Calculated properties

Compound	Symmetry	Case	Functional	Remark	Result
orthorhombic intermetallic La2PdCu3	Pmm2	-	GGA-PBEsol	-	density of states within about 0.2 eV of the Fermi energy 0.658 states/eV per atom; isotropic shear modulus μ (Hill approximation) 17.46 GPa; E_VRH 48.85 GPa; isotropically averaged Drude plasma energy 4.467 eV; mean ρ_0 × λ over crystal directions 12.29 10⁻¹⁶ Ω m²; VRH Poisson's ratio 0.399
monoclinic lutetium yttrium oxide LuYO3	P2/m	-	DFT-LDA	doubtful	m_e* 0.57 m₀
trigonal Al3NPAs	P3m1	uniaxial strain ε = -1% along [1-100]	r2SCAN meta-GGA	without LO-TO splitting	ω_max(Γ) 715 1/cm
orthorhombic magnesium beryllium oxide MgBeO2	Pmc21	-	BLYP	doubtful: it includes the strain energy of another functional's geometry	ΔH_mix relative to BeO (P63mc) and MgO (P63mc) 81.26 meV/atom
MgCd5Te6	C222	+1.5% shear strain between [010] and [001]	r²SCAN+D3(BJ)	-	calculated E_g (direct) 1.486 eV
CaIn2Te4	I4/m	-	GGA-PBEsol	-	V/N 34.9 Å3/atom
monoclinic intermetallic W3Pt	P2/m	-	r2SCAN meta-GGA	-	unit cell dimension a 2.703 angstrom; unit cell dimension b 4.182 angstrom; cell parameter along the c axis 5.621 angstrom; ρ 19.66 g/cm³; mean NN distance 2.694 angstrom; average nearest-neighbor distance around W (CN = 12) 2.830 angstrom
Si5GeSn4	I-4m2	at 2 GPa	PET-OMat-S (machine-learned potential)	without LO-TO splitting	ω_max(Γ) 361 1/cm
trigonal SnPbGe2Te6	P312	-	vdW-DF3-opt2	doubtful: the cell and its end members may not have kept one structure	ΔH_mix relative to SnGeTe3 (P-31m) and PbGeTe3 (P-31m) -4.323 meV/atom
rhombohedral indium aluminum oxide InAlO3	R3m	under biaxial strain of -2.4% in the (11-20) plane	LAK	-	V/N 10.8 Å3/atom
monoclinic RbK3Zn2As2H2	Pm	uniaxial strain ε = -2.4% along [001]	GW (G₀W₀@PBEsol)	-	calculated E_g 2.45 eV
orthorhombic ordered Si0.5Sn0.5	Pmma	-	DFT-LDA	-	V/N 26.0 Å3/atom
tetragonal lead calcium fluoride PbCaF4	P4/mmm	-	GGA-PBEsol	-	calculated E_g (direct) 4.660 eV
monoclinic intermetallic Ta10VMo	C2/m	-	GGA-PBEsol	-	density of states within about 0.4 eV of the Fermi energy 1.249 states/eV per atom; isotropic shear modulus μ (Hill approximation) 63.90 GPa; E_VRH 174.2 GPa; VRH Poisson's ratio 0.363; aggregate compressional wave velocity V_P 4.328 km/s; isotropic aggregate V_S 2.007 km/s
tetragonal intermetallic FeBe3	P4/mmm	-	rVV10	not the ground state	V/N 8.5 Å3/atom
ZnNi2Si2	I4/mmm	-	TM	-	density of states within about 0.2 eV of the Fermi energy 0.448 states/eV per atom